First-principles data

Formula & Space group & System & Functional & Result \\
\hline
GaSiSe & R$\bar{3}$m, No. 166 & - & DD-RSH-CAM with spin-orbit coupling & calculated E$_g$^dir − E$_g$ (DD-RSH-CAM) 0.00 eV \\
In5SnSb3Te & P1 & interstitial H & r2SCAN+rVV10, against HSE06's band edges & E$_f$(H_i⁺, E$_F$ = E$_{VBM}$) 1.09 eV \\
IrNb$_{15}$N$_{16}$ & Fmm2, No. 42 & no spin & DFT (r2SCAN) & ρ 8.74 g/cm3; atomisation energy per atom 6.78 eV/atom; DOS at the Fermi level 0.215 per eV per atom \\
Pd$_2$Sn$_3$ & P6$_3$/mmc, No. 194 & - & DFT (r2SCAN) & mean atomic volume 22 A^3/atom \\